With MACE-MPA-0 (machine-learned potential), we obtain for tetragonal Zn₄Cu intermetallic [I4/mmm] a frequency of the lowest Γ-point optical mode (negative values denote imaginary frequencies) of 59.32 cm^-1.

With PBEsol, we obtain for rhombohedral titanium gallium nitride Ti₂GaN [R3̄m] (+2.25% [11̄00]/[0001] shear strain) a frequency of the lowest Γ-point optical mode (negative values denote imaginary frequencies) of 125.5 cm^-1.

With r2SCAN, we obtain for Ti3TaC [Pm-3m] a frequency of the lowest Γ-point optical mode (negative values denote imaginary frequencies) of 151.1 cm^-1.

With HSE03, we obtain for CsCl-type RhIn (-3% biaxial strain parallel to (001)) a frequency of the lowest Γ-point optical mode (negative values denote imaginary frequencies) of 168.7 cm^-1.

Calculations on trigonal ordered WS₁.₅Te₀.₅ [P3m1] (-1% [112̄0] uniaxial strain) with r2SCAN+D3(BJ) yield a frequency of the lowest Γ-point optical mode (negative values denote imaginary frequencies) of 24.91 cm^-1.

Calculations on cubic SrMg₂In intermetallic [F4̄3m] with r2SCAN yield a frequency of the lowest Γ-point optical mode (negative values denote imaginary frequencies) of 108.9 cm^-1.

With PBEsol, we obtain for HgMoO4 [C2/c] (+1.6% uniaxial strain along [100]) a frequency of the lowest Γ-point optical mode (negative values denote imaginary frequencies) of 61.34 cm^-1, an average ε∞ of 5.628 and a long-wavelength index of refraction (isotropic average) of 2.372.

With PET-OMat-S (machine-learned potential), we obtain for Cu4Ni2Sn3Sb3 [R32] (+1% biaxial strain in the (11-20) plane) a frequency of the lowest Γ-point optical mode (negative values denote imaginary frequencies) of 63.21 cm^-1.

Calculations on orthorhombic ordered Ba₀.₅Ca₀.₅Ga₂O₄ [Imm2] (P = 10 GPa) with PBEsol yield a frequency of the lowest Γ-point optical mode (negative values denote imaginary frequencies) of 102.7 cm^-1, an average ε∞ of 3.695 and a long-wavelength index of refraction (isotropic average) of 1.922.

With r2SCAN, we obtain for CsCdBi [P4/nmm] (+5.4% shear strain between [100] and [001]) a frequency of the lowest Γ-point optical mode (negative values denote imaginary frequencies) of 16.58 cm^-1.

With HISS+SOC, we obtain for LaYCN2O2 [P3m1] a frequency of the lowest Γ-point optical mode (negative values denote imaginary frequencies) of 110.3 cm^-1.

Calculations on cubic PtCu₃ intermetallic [Pm3̄m] (+2% [110] uniaxial strain) with PET-OMAD-S (machine-learned potential) yield a frequency of the lowest Γ-point optical mode (negative values denote imaginary frequencies) of 127.0 cm^-1.